DFT results

Q: What does r²SCAN+rVV10 give for TbRhSb (Pnma)?
A: The formation energy is -1.1 eV/atom.